Calculated properties

NaBaScB2O6 (space group R-3) | r²SCAN shifted to the HSE06 gap | absorption threshold for vertical transitions at α = 1 μm⁻¹: 6.46 eV | theoretical absorption edge offset above Eg: 0.63 eV | absorption threshold for vertical transitions at α = 10 μm⁻¹: 6.71 eV | α at 589 nm (direct transitions only): 0.00 per μm | ideal solar cell efficiency for a 0.5 μm thick absorber with direct absorption only: 0.0 %
Li2Mg[B6O7(OH)6]2·2H2O (space group P-1) | r²SCAN+rVV10 shifted to the HSE06 gap | absorption threshold for vertical transitions at α = 1 μm⁻¹: 8.35 eV | theoretical absorption edge offset above Eg: 0.39 eV | absorption threshold for vertical transitions at α = 10 μm⁻¹: 9.64 eV | α at 589 nm (direct transitions only): 0.00 per μm | ideal solar cell efficiency for a 0.5 μm thick absorber with direct absorption only: 0.0 %
Na5LiBr6 (space group C2/m) | r²SCAN+rVV10 shifted to the HSE06 gap | absorption threshold for vertical transitions at α = 1 μm⁻¹: 5.58 eV | theoretical absorption edge offset above Eg: 0.02 eV | absorption threshold for vertical transitions at α = 10 μm⁻¹: 6.31 eV | α at 589 nm (direct transitions only): 0.00 per μm | ideal solar cell efficiency for a 0.5 μm thick absorber with direct absorption only: 0.0 %
C2H2CuN3 (space group P-1) | r²SCAN+rVV10 shifted to the HSE06 gap | absorption threshold for vertical transitions at α = 1 μm⁻¹: 3.78 eV | theoretical absorption edge offset above Eg: 0.16 eV | absorption threshold for vertical transitions at α = 10 μm⁻¹: 4.58 eV | α at 589 nm (direct transitions only): 0.00 per μm | ideal solar cell efficiency for a 0.5 μm thick absorber with direct absorption only: 0.3 %
barium indium fluoride (BaInF6) (space group P2/c) | r²SCAN shifted to the HSE06 gap | absorption threshold for vertical transitions at α = 1 μm⁻¹: 3.14 eV | theoretical absorption edge offset above Eg: 0.07 eV | absorption threshold for vertical transitions at α = 10 μm⁻¹: 3.19 eV | α at 589 nm (direct transitions only): 0.00 per μm | ideal solar cell efficiency for a 0.5 μm thick absorber with direct absorption only: 3.1 %
rubidium actinium scandium sulfide (Rb3Ac2ScS6) (space group C2/m) | r²SCAN+rVV10 shifted to the HSE06 gap | absorption threshold for vertical transitions at α = 1 μm⁻¹: 3.61 eV | theoretical absorption edge offset above Eg: 0.21 eV | absorption threshold for vertical transitions at α = 10 μm⁻¹: 3.80 eV | α at 589 nm (direct transitions only): 0.00 per μm | ideal solar cell efficiency for a 0.5 μm thick absorber with direct absorption only: 0.8 %
CsAcTiS4 (space group P21/m) | r²SCAN+rVV10 shifted to the HSE06 gap | absorption threshold for vertical transitions at α = 1 μm⁻¹: 3.53 eV | theoretical absorption edge offset above Eg: 0.22 eV | absorption threshold for vertical transitions at α = 10 μm⁻¹: 3.70 eV | α at 589 nm (direct transitions only): 0.00 per μm | ideal solar cell efficiency for a 0.5 μm thick absorber with direct absorption only: 1.2 %
cesium cadmium chloride (CsCd2Cl5) (space group Cmcm) | r²SCAN+rVV10 shifted to the HSE06 gap | absorption threshold for vertical transitions at α = 1 μm⁻¹: 4.80 eV | theoretical absorption edge offset above Eg: 0.55 eV | absorption threshold for vertical transitions at α = 10 μm⁻¹: 5.40 eV | α at 589 nm (direct transitions only): 0.00 per μm | ideal solar cell efficiency for a 0.5 μm thick absorber with direct absorption only: 0.0 %
YbBr2 (space group Pnnm) | r²SCAN+rVV10 shifted to the HSE06 gap | absorption threshold for vertical transitions at α = 1 μm⁻¹: 3.24 eV | theoretical absorption edge offset above Eg: 0.06 eV | absorption threshold for vertical transitions at α = 10 μm⁻¹: 3.69 eV | α at 589 nm (direct transitions only): 0.00 per μm | ideal solar cell efficiency for a 0.5 μm thick absorber with direct absorption only: 2.6 %
C17H17NO3 (space group P21/m) | r²SCAN+rVV10 shifted to the HSE06 gap | absorption threshold for vertical transitions at α = 1 μm⁻¹: 3.01 eV | theoretical absorption edge offset above Eg: 0.11 eV | absorption threshold for vertical transitions at α = 10 μm⁻¹: 3.18 eV | α at 589 nm (direct transitions only): 0.00 per μm | ideal solar cell efficiency for a 0.5 μm thick absorber with direct absorption only: 4.0 %
cesium calcium fluoride (Cs4Ca3F10) (space group I4/mmm) | r²SCAN shifted to the HSE06 gap | absorption threshold for vertical transitions at α = 1 μm⁻¹: 8.60 eV | theoretical absorption edge offset above Eg: 0.20 eV | absorption threshold for vertical transitions at α = 10 μm⁻¹: 9.64 eV | α at 589 nm (direct transitions only): 0.00 per μm | ideal solar cell efficiency for a 0.5 μm thick absorber with direct absorption only: 0.0 %
francium rubidium fluoride (FrRb5F6) (space group C2/m) | r²SCAN shifted to the HSE06 gap | absorption threshold for vertical transitions at α = 1 μm⁻¹: 7.39 eV | theoretical absorption edge offset above Eg: 0.21 eV | absorption threshold for vertical transitions at α = 10 μm⁻¹: 8.40 eV | α at 589 nm (direct transitions only): 0.00 per μm | ideal solar cell efficiency for a 0.5 μm thick absorber with direct absorption only: 0.0 %
palladium(II) iodate (Pd(IO3)2) (space group Pbca) | r²SCAN+rVV10 shifted to the HSE06 gap | absorption threshold for vertical transitions at α = 1 μm⁻¹: 3.06 eV | theoretical absorption edge offset above Eg: 0.21 eV | absorption threshold for vertical transitions at α = 10 μm⁻¹: 3.75 eV | α at 589 nm (direct transitions only): 0.00 per μm | ideal solar cell efficiency for a 0.5 μm thick absorber with direct absorption only: 3.7 %
potassium osmium hydride (K3OsH7) (space group Fmm2) | r²SCAN shifted to the HSE06 gap | absorption threshold for vertical transitions at α = 1 μm⁻¹: 4.50 eV | theoretical absorption edge offset above Eg: 0.47 eV | absorption threshold for vertical transitions at α = 10 μm⁻¹: 5.45 eV | α at 589 nm (direct transitions only): 0.00 per μm | ideal solar cell efficiency for a 0.5 μm thick absorber with direct absorption only: 0.0 %
CaSO3 (space group P21/m) | r²SCAN shifted to the HSE06 gap | absorption threshold for vertical transitions at α = 1 μm⁻¹: 5.86 eV | theoretical absorption edge offset above Eg: 0.05 eV | absorption threshold for vertical transitions at α = 10 μm⁻¹: 6.31 eV | α at 589 nm (direct transitions only): 0.00 per μm | ideal solar cell efficiency for a 0.5 μm thick absorber with direct absorption only: 0.0 %
FrScO2 (space group Pna21) | r²SCAN shifted to the HSE06 gap | absorption threshold for vertical transitions at α = 1 μm⁻¹: 5.41 eV | theoretical absorption edge offset above Eg: 0.80 eV | absorption threshold for vertical transitions at α = 10 μm⁻¹: 6.12 eV | α at 589 nm (direct transitions only): 0.00 per μm | ideal solar cell efficiency for a 0.5 μm thick absorber with direct absorption only: 0.0 %